Simulation summary

* ABC-type thermal ALD of Ir on Ir(211) (A = Ir(EtCp)(cod), B = O$_2$, C = H$_2$), doses: 10 Pa for 2 s then 100 Pa for 10 s then 100 Pa for 10 s, with 5 s purges, cod: 1,5-cyclooctadiene: a mean-field microkinetic model on rev-vdW-DF2 (worse than guessing on published processes) (remark: this model missed its lab check; every site acts as a step edge in the model; the precursor already loosens a ligand as it lands; the model has no sink for the precursor's carbon, so any that stays limits growth; etching; that may be false, as this functional puts deposition too far uphill; the outcome rests on a by-product's vapour pressure, which is very unsure; etching may be this functional's error) net Ir GPC at 400 °C -5.4 atoms/nm²